MgSiAsP [I212121, no. 24] was studied in diffusion Monte Carlo on cohesion (with LDA's fixed nodes, against r2SCAN), where its DMC correction to the cohesive energy equals -0.05 eV atom⁻¹. BaSb2Se4 [P21/c, no. 14] was studied in diffusion Monte Carlo on cohesion (with LDA's fixed nodes, against r2SCAN), where its DMC correction to the cohesive energy equals -0.01 eV atom⁻¹. Within diffusion Monte Carlo on cohesion (with LDA's fixed nodes, against r2SCAN+rVV10), AlNa3Te3 [P21/c, no. 14] is found to have a DMC correction to the cohesive energy of -0.03 eV atom⁻¹. Sb2O5 [C2/c] was studied in diffusion Monte Carlo on cohesion (with LDA's fixed nodes, against r2SCAN), where its DMC correction to the cohesive energy equals 0.13 eV atom⁻¹.